Computed values

crystal, space group, functional, E_form [eV per atom]
InAl3As2Sb2, Pm, r2SCAN, -0.4